Calculated properties

Formula & Space group & System & Theory & Remark & Defect formation energy [eV] \\
\hline
AuPd3La2As4 & P-4m2 & neutral As monovacancy (V_As) (site 3 of 3), 30-atom supercell, elemental reference states & optPBE-vdW & doubtful: it includes the strain energy of another functional's geometry & 1.05 \\
ZnAg2Y3Mg3 & P31m & neutral Mg antisite on the Ag site (Mg_Ag), 27-atom supercell, elemental reference states & HSE06 & doubtful: it includes the strain energy of another functional's geometry & 0.86 \\